PBEsol+DMFT predicts that MnMo [P4/nmm] (on the lattice of MnCr) has a largest lasting magnetic moment of any d shell in the paramagnetic regime of 0.582 μB, a largest instantaneous d-electron local moment of 1.951 μB and a quasiparticle mass enhancement of 1.513.